DFT results

EtOH adsorbed on amorphous Si3N4 with 4.3 NH2 and 4.3 NH per nm², coverage 0.86 per nm², intact by ωB97M-V//r2SCAN+rVV10 (remark: not checked against measurements; one small patch, and a learned potential made the glass; the surface is metastable, as it has a lower form) => energy of adsorption, negative when adsorption is favorable -0.83 eV